Simulation summary

crystal & space group & case & functional & remark & result \\
\hline
V$_3$PtB$_4$ & No. 47 & (001) biaxial strain, ε$_∥$ = +3%, ε$_⊥$ = 0 & PET-OMAD-S (machine-learned potential) & - & strain energy per atom 28.32 meV/atom; mean in-plane stress σ$_∥$ (positive = tensile) 15.10 GPa \\
Ti3InN & Pm-3m & +2% biaxial strain in the (001) plane, other dimensions held & SOGGA & - & strain energy per atom 11.02 meV/atom; mean in-plane stress σ$_∥$ (positive = tensile) 6.237 GPa \\
akimotoite (MgSiO$_3$) & - & +1.5% equibiaxial strain in (11$\bar{2}$0) & PET-OMAD-S+D3(BJ) (machine-learned potential) & - & strain energy per atom 4.927 meV/atom; mean in-plane stress σ$_∥$ (positive = tensile) 5.886 GPa \\
In$_2$Ga$_5$PSb$_6$ & No. 160 & under uniaxial strain of +1.2% in the [0001] direction & CHGNet 0.3.0+D3(BJ) (machine-learned potential) & doubtful: it relaxed to a cell whose proportions differ from the given one's by over 8% & strain energy per atom 0.481 meV/atom; uniaxial normal stress (compression negative) 0.467 GPa \\
NbVRu$_4$Zn$_2$ & No. 123 & uniaxially strained by +1% along [110], zero transverse strain & PET-OMAD-S (machine-learned potential) & - & strain energy per atom 1.615 meV/atom; uniaxial normal stress (compression negative) 3.751 GPa \\
L12 Fe$_3$Ge & - & +1% equibiaxial strain in (001) & MACE-MPA-0 (machine-learned potential) & - & strain energy per atom 0.965 meV/atom; mean in-plane stress σ$_∥$ (positive = tensile) 1.180 GPa \\
YSc$_2$Pd$_3$ & No. 123 & +0.8% equibiaxial strain in (001) & DFT-PBEsol & doubtful & strain energy per atom 1.365 meV/atom \\
Si5Ge6C & P3m1 & +1.5% uniaxial strain along [0001], other dimensions held & DFT-PBEsol & - & strain energy per atom 2.488 meV/atom; uniaxial normal stress (compression negative) 2.747 GPa \\
Rb$_2$HgF$_6$ & No. 225 & under uniaxial strain of +0.8% in the [001] direction & DFT-PBEsol & - & strain energy per atom -0.074 meV/atom; uniaxial normal stress (compression negative) -0.094 GPa \\
FeCo3Al2 & P4/mmm & +1% uniaxial strain along [001] & MACE-MPA-0 (machine-learned potential) & - & strain energy per atom 0.667 meV/atom; uniaxial normal stress (compression negative) 1.824 GPa \\
Sc$_5$CuSe$_6$S$_2$ & No. 160 & -1% equibiaxial strain in (0001) & DFT-PBEsol & - & strain energy per atom 1.514 meV/atom; mean in-plane stress σ$_∥$ (positive = tensile) -1.006 GPa \\
HfZr$_2$N & No. 36 & -1.5% equibiaxial strain in (010) & PET-OMat-S (machine-learned potential) & - & strain energy per atom 5.404 meV/atom; mean in-plane stress σ$_∥$ (positive = tensile) -3.300 GPa \\
TaMoRuCo$_4$Rh & No. 38 & under uniaxial strain of -3% in the [100] direction & MACE-MPA-0 (machine-learned potential) & - & strain energy per atom 13.36 meV/atom; uniaxial normal stress (compression negative) -11.17 GPa \\
K$_3$TeO$_3$F$_3$ & No. 146 & (0001) biaxial strain, ε$_∥$ = +3%, ε$_⊥$ = 0 & DFT-HSE06 & doubtful: two programs disagree under PBEsol & strain energy per atom 7.393 meV/atom \\
BiAs2Te3 & P-3m1 & +3.6% shear strain between [1-100] and [0001] & r2SCAN+D3(BJ) & - & strain energy per atom 3.818 meV/atom; shear stress component 1.166 GPa \\
MgYNi4 & F-43m & +2% uniaxial strain along [110] & PET-OMat-S (machine-learned potential) & - & strain energy per atom 2.724 meV/atom; uniaxial normal stress (compression negative) 3.048 GPa \\